Task: estimate the r2SCAN meta-GGA result for NbSn₂Ta₄ (space group R-3m).
Answer: tantalum 5d occupation number per atom 4.1, tantalum 5d band centre (filled states only, Fermi level at zero) -2.17 eV, niobium 4d occupation number per atom 4.5, niobium 4d band centre (filled states only, Fermi level at zero) -2.26 eV, tin 5s occupation number per atom 1.2 and tin 5s band centre (filled states only, Fermi level at zero) -8.69 eV

Q: What does r2SCAN+rVV10 give for C₁₄H₁₉BO₄ (space group P2₁)?
A: The oxygen 2p occupation number per atom is 4.5 and the centre of gravity of the occupied O 2p states with respect to the top of the valence band is -3.05 eV.

Q: What does r2SCAN meta-GGA give for BaGa₂Pt₂Y (space group P-3m1)?
A: The gallium 4s occupation number per atom is 1.4, the gallium 4s band centre (filled states only, Fermi level at zero) is -6.46 eV, the gallium 4p occupation number per atom is 2.3 and the gallium 4p band centre (filled states only, Fermi level at zero) is -2.65 eV.

Q: What does r2SCAN+U give for Ba₂ClMnO₇Si₂ (space group P4bm)?
A: The oxygen 2p occupation number per atom is 5.2, the centre of gravity of the occupied O 2p states with respect to the top of the valence band is -2.34 eV, the chlorine 3p occupation number per atom is 5.7 and the centre of gravity of the occupied Cl 3p states with respect to the top of the valence band is -1.91 eV.